First-principles data

At the spin-polarised G0W0@r2SCAN (with r2SCAN+U's spin-orbit coupling added) level, Mn2ScSbO6 (space group #1) (start: r²SCAN) shows a spin–orbit-corrected G₀W₀(r²SCAN) bandgap of 3.45 eV, an energy separation between spin-up and spin-down conduction band minima from single-shot GW on r2SCAN with SOC of 0.00 eV and an E(lowest empty d) − E_CBM (G₀W₀/r²SCAN + SOC) of 1.17 eV.